{"compound": "LiAsF6·3H2O", "space_group": "No. 186", "system": "free holes", "method": "HSE06 with spin–orbit coupling", "Seebeck coefficient S at T = 300 K and doping concentration 1e+18 cm⁻³ [uV/K]": 708, "Seebeck coefficient S at T = 300 K and doping concentration 1e+19 cm⁻³ [uV/K]": 509, "Seebeck coefficient S at T = 300 K and doping concentration 1e+20 cm⁻³ [uV/K]": 309, "Seebeck coefficient S at T = 300 K and doping concentration 1e+21 cm⁻³ [uV/K]": 97}
{"compound": "Ba3Hf2O5S2", "space_group": "No. 139", "system": "free holes", "method": "r2SCAN with spin–orbit coupling", "Seebeck coefficient S at T = 300 K and doping concentration 1e+18 cm⁻³ [uV/K]": 687, "Seebeck coefficient S at T = 300 K and doping concentration 1e+19 cm⁻³ [uV/K]": 489, "Seebeck coefficient S at T = 300 K and doping concentration 1e+20 cm⁻³ [uV/K]": 295, "Seebeck coefficient S at T = 300 K and doping concentration 1e+21 cm⁻³ [uV/K]": 122}
{"compound": "ABW-type RbAlSiO4", "system": "free holes", "method": "HSE06 with spin–orbit coupling", "Seebeck coefficient S at T = 300 K and doping concentration 1e+18 cm⁻³ [uV/K]": 690, "Seebeck coefficient S at T = 300 K and doping concentration 1e+19 cm⁻³ [uV/K]": 492, "Seebeck coefficient S at T = 300 K and doping concentration 1e+20 cm⁻³ [uV/K]": 298, "Seebeck coefficient S at T = 300 K and doping concentration 1e+21 cm⁻³ [uV/K]": 126}
{"compound": "BrCl", "space_group": "Cmcm", "system": "holes", "method": "r2SCAN with spin–orbit coupling", "Seebeck coefficient S at T = 300 K and doping concentration 1e+18 cm⁻³ [uV/K]": 635, "Seebeck coefficient S at T = 300 K and doping concentration 1e+19 cm⁻³ [uV/K]": 437, "Seebeck coefficient S at T = 300 K and doping concentration 1e+20 cm⁻³ [uV/K]": 244, "Seebeck coefficient S at T = 300 K and doping concentration 1e+21 cm⁻³ [uV/K]": 87}
{"compound": "Rb3SiF7", "space_group": "No. 127", "system": "free holes", "method": "r2SCAN with spin–orbit coupling", "remark": "The holes are so heavy that they may hop rather than move in bands, which the calculation assumes", "Seebeck coefficient S at T = 300 K and doping concentration 1e+18 cm⁻³ [uV/K]": 832, "Seebeck coefficient S at T = 300 K and doping concentration 1e+19 cm⁻³ [uV/K]": 634, "Seebeck coefficient S at T = 300 K and doping concentration 1e+20 cm⁻³ [uV/K]": 435, "Seebeck coefficient S at T = 300 K and doping concentration 1e+21 cm⁻³ [uV/K]": 236}
{"compound": "Bi2Hg3S2Cl8", "space_group": "No. 12", "system": "free holes", "method": "HSE06 with spin–orbit coupling", "Seebeck coefficient S at T = 300 K and doping concentration 1e+18 cm⁻³ [uV/K]": 664, "Seebeck coefficient S at T = 300 K and doping concentration 1e+19 cm⁻³ [uV/K]": 466, "Seebeck coefficient S at T = 300 K and doping concentration 1e+20 cm⁻³ [uV/K]": 268, "Seebeck coefficient S at T = 300 K and doping concentration 1e+21 cm⁻³ [uV/K]": 76}
{"compound": "La3SbN2", "space_group": "No. 59", "system": "free holes", "method": "HSE06 with spin–orbit coupling", "Seebeck coefficient S at T = 300 K and doping concentration 1e+18 cm⁻³ [uV/K]": 420, "Seebeck coefficient S at T = 300 K and doping concentration 1e+19 cm⁻³ [uV/K]": 233, "Seebeck coefficient S at T = 300 K and doping concentration 1e+20 cm⁻³ [uV/K]": 81}
{"compound": "ScIn(BO3)2", "space_group": "No. 148", "system": "free holes", "method": "r2SCAN with spin–orbit coupling", "Seebeck coefficient S at T = 300 K and doping concentration 1e+18 cm⁻³ [uV/K]": 681, "Seebeck coefficient S at T = 300 K and doping concentration 1e+19 cm⁻³ [uV/K]": 483, "Seebeck coefficient S at T = 300 K and doping concentration 1e+20 cm⁻³ [uV/K]": 288, "Seebeck coefficient S at T = 300 K and doping concentration 1e+21 cm⁻³ [uV/K]": 119}
{"compound": "C2H10Ce2F10N2", "space_group": "No. 15", "system": "free holes", "method": "r2SCAN with spin–orbit coupling", "remark": "The holes are so heavy that they may hop rather than move in bands, which the calculation assumes", "Seebeck coefficient S at T = 300 K and doping concentration 1e+18 cm⁻³ [uV/K]": 762, "Seebeck coefficient S at T = 300 K and doping concentration 1e+19 cm⁻³ [uV/K]": 564, "Seebeck coefficient S at T = 300 K and doping concentration 1e+20 cm⁻³ [uV/K]": 366, "Seebeck coefficient S at T = 300 K and doping concentration 1e+21 cm⁻³ [uV/K]": 170}
{"compound": "YAgSi", "space_group": "No. 189", "system": "free holes", "method": "HSE06 with spin–orbit coupling", "Seebeck coefficient S at T = 300 K and doping concentration 1e+18 cm⁻³ [uV/K]": -21, "Seebeck coefficient S at T = 300 K and doping concentration 1e+19 cm⁻³ [uV/K]": -21, "Seebeck coefficient S at T = 300 K and doping concentration 1e+20 cm⁻³ [uV/K]": -17, "Seebeck coefficient S at T = 300 K and doping concentration 1e+21 cm⁻³ [uV/K]": 33}
{"compound": "PtIn6Ge2O9", "space_group": "Fm-3m", "system": "electrons", "method": "HSE06 with spin–orbit coupling", "Seebeck coefficient S at T = 300 K and doping concentration 1e+18 cm⁻³ [uV/K]": -463, "Seebeck coefficient S at T = 300 K and doping concentration 1e+19 cm⁻³ [uV/K]": -268, "Seebeck coefficient S at T = 300 K and doping concentration 1e+20 cm⁻³ [uV/K]": -102, "Seebeck coefficient S at T = 300 K and doping concentration 1e+21 cm⁻³ [uV/K]": -26}
{"compound": "Na2ZnSi2O6", "space_group": "No. 43", "system": "n-type conduction", "method": "HSE06 with spin–orbit coupling", "Seebeck coefficient S at T = 300 K and doping concentration 1e+18 cm⁻³ [uV/K]": -397, "Seebeck coefficient S at T = 300 K and doping concentration 1e+19 cm⁻³ [uV/K]": -207, "Seebeck coefficient S at T = 300 K and doping concentration 1e+20 cm⁻³ [uV/K]": -65}
{"compound": "LiBeAs", "space_group": "No. 129", "system": "free holes", "method": "HSE06 with spin–orbit coupling", "Seebeck coefficient S at T = 300 K and doping concentration 1e+18 cm⁻³ [uV/K]": 484, "Seebeck coefficient S at T = 300 K and doping concentration 1e+19 cm⁻³ [uV/K]": 303, "Seebeck coefficient S at T = 300 K and doping concentration 1e+20 cm⁻³ [uV/K]": 148, "Seebeck coefficient S at T = 300 K and doping concentration 1e+21 cm⁻³ [uV/K]": 36}
{"compound": "hexagonal LiCdBO3", "system": "free holes", "method": "HSE06 with spin–orbit coupling", "Seebeck coefficient S at T = 300 K and doping concentration 1e+18 cm⁻³ [uV/K]": 582, "Seebeck coefficient S at T = 300 K and doping concentration 1e+19 cm⁻³ [uV/K]": 384, "Seebeck coefficient S at T = 300 K and doping concentration 1e+20 cm⁻³ [uV/K]": 196, "Seebeck coefficient S at T = 300 K and doping concentration 1e+21 cm⁻³ [uV/K]": 55}
{"compound": "Ba2Ca2BiAsO", "space_group": "No. 107", "system": "n-type conduction", "method": "HSE06 with spin–orbit coupling", "Seebeck coefficient S at T = 300 K and doping concentration 1e+18 cm⁻³ [uV/K]": -317, "Seebeck coefficient S at T = 300 K and doping concentration 1e+19 cm⁻³ [uV/K]": -142, "Seebeck coefficient S at T = 300 K and doping concentration 1e+20 cm⁻³ [uV/K]": -45}
{"compound": "Hf3N4", "space_group": "No. 12", "system": "free holes", "method": "r2SCAN with spin–orbit coupling", "remark": "The undoped crystal's own electrons and holes change the coefficient by 10 μV/K or more up to 10¹⁸ per cm³ at 900 K, and the second set's often at heavier doping and lower temperature too. Those values hang on the gap, and on giving electrons and holes the same relaxation time. r2SCAN usually makes a gap too narrow. HSE06 gives these bands a gap of 1.88 eV", "Seebeck coefficient S at T = 300 K and doping concentration 1e+18 cm⁻³ [uV/K]": 593, "Seebeck coefficient S at T = 300 K and doping concentration 1e+19 cm⁻³ [uV/K]": 396, "Seebeck coefficient S at T = 300 K and doping concentration 1e+20 cm⁻³ [uV/K]": 206, "Seebeck coefficient S at T = 300 K and doping concentration 1e+21 cm⁻³ [uV/K]": 63}
{"compound": "Sr6Mg7H26", "space_group": "No. 12", "system": "n-type conduction", "method": "r2SCAN with spin–orbit coupling", "Seebeck coefficient S at T = 300 K and doping concentration 1e+18 cm⁻³ [uV/K]": -566, "Seebeck coefficient S at T = 300 K and doping concentration 1e+19 cm⁻³ [uV/K]": -369, "Seebeck coefficient S at T = 300 K and doping concentration 1e+20 cm⁻³ [uV/K]": -177, "Seebeck coefficient S at T = 300 K and doping concentration 1e+21 cm⁻³ [uV/K]": -23}
{"compound": "PrAuSn", "space_group": "P63mc", "system": "holes", "method": "r2SCAN with spin–orbit coupling", "remark": "The undoped crystal's own electrons and holes change the coefficient by 10 μV/K or more up to 10²⁰ per cm³ at 300 K, up to 10²⁰ at 600 K and up to 10²⁰ at 900 K, and the second set's often at heavier doping and lower temperature too. Those values, of which some even have their sign reversed, hang on the overlap, and on giving electrons and holes the same relaxation time. r2SCAN can close a real gap. In the DFT code and without spin-orbit coupling, HSE06 gives these bands no gap", "Seebeck coefficient S at T = 300 K and doping concentration 1e+18 cm⁻³ [uV/K]": -19, "Seebeck coefficient S at T = 300 K and doping concentration 1e+19 cm⁻³ [uV/K]": -18, "Seebeck coefficient S at T = 300 K and doping concentration 1e+20 cm⁻³ [uV/K]": -9, "Seebeck coefficient S at T = 300 K and doping concentration 1e+21 cm⁻³ [uV/K]": 13}
{"compound": "Be2PN3", "space_group": "No. 36", "system": "free holes", "method": "r2SCAN with spin–orbit coupling", "Seebeck coefficient S at T = 300 K and doping concentration 1e+18 cm⁻³ [uV/K]": 553, "Seebeck coefficient S at T = 300 K and doping concentration 1e+19 cm⁻³ [uV/K]": 356, "Seebeck coefficient S at T = 300 K and doping concentration 1e+20 cm⁻³ [uV/K]": 172, "Seebeck coefficient S at T = 300 K and doping concentration 1e+21 cm⁻³ [uV/K]": 65}
{"compound": "CaAgBiF6", "space_group": "P42nm", "system": "holes", "method": "r2SCAN with spin–orbit coupling", "remark": "The holes are so heavy that they may hop rather than move in bands, which the calculation assumes", "Seebeck coefficient S at T = 300 K and doping concentration 1e+18 cm⁻³ [uV/K]": 798, "Seebeck coefficient S at T = 300 K and doping concentration 1e+19 cm⁻³ [uV/K]": 600, "Seebeck coefficient S at T = 300 K and doping concentration 1e+20 cm⁻³ [uV/K]": 402, "Seebeck coefficient S at T = 300 K and doping concentration 1e+21 cm⁻³ [uV/K]": 202}
{"compound": "β-CdP2", "space_group": "P43212", "system": "electrons", "method": "r2SCAN with spin–orbit coupling", "Seebeck coefficient S at T = 300 K and doping concentration 1e+18 cm⁻³ [uV/K]": -520, "Seebeck coefficient S at T = 300 K and doping concentration 1e+19 cm⁻³ [uV/K]": -324, "Seebeck coefficient S at T = 300 K and doping concentration 1e+20 cm⁻³ [uV/K]": -142, "Seebeck coefficient S at T = 300 K and doping concentration 1e+21 cm⁻³ [uV/K]": -43}
{"compound": "NH4Ga(NH3)F4", "space_group": "No. 12", "system": "free holes", "method": "r2SCAN with spin–orbit coupling", "Seebeck coefficient S at T = 300 K and doping concentration 1e+18 cm⁻³ [uV/K]": 752, "Seebeck coefficient S at T = 300 K and doping concentration 1e+19 cm⁻³ [uV/K]": 554, "Seebeck coefficient S at T = 300 K and doping concentration 1e+20 cm⁻³ [uV/K]": 355, "Seebeck coefficient S at T = 300 K and doping concentration 1e+21 cm⁻³ [uV/K]": 153}
{"compound": "InSb2S4F", "space_group": "No. 12", "system": "free holes", "method": "HSE06 with spin–orbit coupling", "Seebeck coefficient S at T = 300 K and doping concentration 1e+18 cm⁻³ [uV/K]": 595, "Seebeck coefficient S at T = 300 K and doping concentration 1e+19 cm⁻³ [uV/K]": 397, "Seebeck coefficient S at T = 300 K and doping concentration 1e+20 cm⁻³ [uV/K]": 203, "Seebeck coefficient S at T = 300 K and doping concentration 1e+21 cm⁻³ [uV/K]": 42}
{"compound": "BiRhO3", "space_group": "Pnma", "system": "electrons", "method": "r2SCAN with spin–orbit coupling", "remark": "The undoped crystal's own electrons and holes change the coefficient by 10 μV/K or more up to 10¹⁹ per cm³ at 600 K and up to 10²⁰ at 900 K, and the second set's often at heavier doping and lower temperature too. Those values hang on the gap, and on giving electrons and holes the same relaxation time. r2SCAN usually makes a gap too narrow. HSE06 gives these bands a gap of 1.65 eV", "Seebeck coefficient S at T = 300 K and doping concentration 1e+18 cm⁻³ [uV/K]": -640, "Seebeck coefficient S at T = 300 K and doping concentration 1e+19 cm⁻³ [uV/K]": -442, "Seebeck coefficient S at T = 300 K and doping concentration 1e+20 cm⁻³ [uV/K]": -246, "Seebeck coefficient S at T = 300 K and doping concentration 1e+21 cm⁻³ [uV/K]": -84}
{"compound": "T2-MgAl2C2", "system": "n-type conduction", "method": "r2SCAN with spin–orbit coupling", "Seebeck coefficient S at T = 300 K and doping concentration 1e+18 cm⁻³ [uV/K]": -524, "Seebeck coefficient S at T = 300 K and doping concentration 1e+19 cm⁻³ [uV/K]": -328, "Seebeck coefficient S at T = 300 K and doping concentration 1e+20 cm⁻³ [uV/K]": -149, "Seebeck coefficient S at T = 300 K and doping concentration 1e+21 cm⁻³ [uV/K]": -42}
{"compound": "2H-PbI2", "system": "free holes", "method": "HSE06 with spin–orbit coupling", "Seebeck coefficient S at T = 300 K and doping concentration 1e+18 cm⁻³ [uV/K]": 460, "Seebeck coefficient S at T = 300 K and doping concentration 1e+19 cm⁻³ [uV/K]": 273, "Seebeck coefficient S at T = 300 K and doping concentration 1e+20 cm⁻³ [uV/K]": 154, "Seebeck coefficient S at T = 300 K and doping concentration 1e+21 cm⁻³ [uV/K]": 74}
{"compound": "CsAuF6", "space_group": "No. 148", "system": "n-type conduction", "method": "HSE06 with spin–orbit coupling", "remark": "The electrons are so heavy that they may hop rather than move in bands, which the calculation assumes", "Seebeck coefficient S at T = 300 K and doping concentration 1e+18 cm⁻³ [uV/K]": -802, "Seebeck coefficient S at T = 300 K and doping concentration 1e+19 cm⁻³ [uV/K]": -603, "Seebeck coefficient S at T = 300 K and doping concentration 1e+20 cm⁻³ [uV/K]": -405, "Seebeck coefficient S at T = 300 K and doping concentration 1e+21 cm⁻³ [uV/K]": -209}
{"compound": "RhSbS4", "space_group": "C2/m", "system": "electrons", "method": "HSE06 with spin–orbit coupling", "Seebeck coefficient S at T = 300 K and doping concentration 1e+18 cm⁻³ [uV/K]": -637, "Seebeck coefficient S at T = 300 K and doping concentration 1e+19 cm⁻³ [uV/K]": -439, "Seebeck coefficient S at T = 300 K and doping concentration 1e+20 cm⁻³ [uV/K]": -245, "Seebeck coefficient S at T = 300 K and doping concentration 1e+21 cm⁻³ [uV/K]": -72}
{"compound": "Li2SrSiO4", "space_group": "No. 152", "system": "n-type conduction", "method": "r2SCAN with spin–orbit coupling", "Seebeck coefficient S at T = 300 K and doping concentration 1e+18 cm⁻³ [uV/K]": -438, "Seebeck coefficient S at T = 300 K and doping concentration 1e+19 cm⁻³ [uV/K]": -246, "Seebeck coefficient S at T = 300 K and doping concentration 1e+20 cm⁻³ [uV/K]": -92, "Seebeck coefficient S at T = 300 K and doping concentration 1e+21 cm⁻³ [uV/K]": -21}
{"compound": "In2TiO5", "space_group": "No. 62", "system": "free holes", "method": "r2SCAN with spin–orbit coupling", "remark": "The holes are so heavy that they may hop rather than move in bands, which the calculation assumes", "Seebeck coefficient S at T = 300 K and doping concentration 1e+18 cm⁻³ [uV/K]": 789, "Seebeck coefficient S at T = 300 K and doping concentration 1e+19 cm⁻³ [uV/K]": 591, "Seebeck coefficient S at T = 300 K and doping concentration 1e+20 cm⁻³ [uV/K]": 393, "Seebeck coefficient S at T = 300 K and doping concentration 1e+21 cm⁻³ [uV/K]": 198}
{"compound": "SrTiV2O8", "space_group": "No. 12", "system": "free holes", "method": "HSE06 with spin–orbit coupling", "Seebeck coefficient S at T = 300 K and doping concentration 1e+18 cm⁻³ [uV/K]": 632, "Seebeck coefficient S at T = 300 K and doping concentration 1e+19 cm⁻³ [uV/K]": 434, "Seebeck coefficient S at T = 300 K and doping concentration 1e+20 cm⁻³ [uV/K]": 240, "Seebeck coefficient S at T = 300 K and doping concentration 1e+21 cm⁻³ [uV/K]": 81}
{"compound": "CaLaAgF6", "space_group": "No. 143", "system": "n-type conduction", "method": "r2SCAN with spin–orbit coupling", "Seebeck coefficient S at T = 300 K and doping concentration 1e+18 cm⁻³ [uV/K]": -453, "Seebeck coefficient S at T = 300 K and doping concentration 1e+19 cm⁻³ [uV/K]": -259, "Seebeck coefficient S at T = 300 K and doping concentration 1e+20 cm⁻³ [uV/K]": -96, "Seebeck coefficient S at T = 300 K and doping concentration 1e+21 cm⁻³ [uV/K]": -23}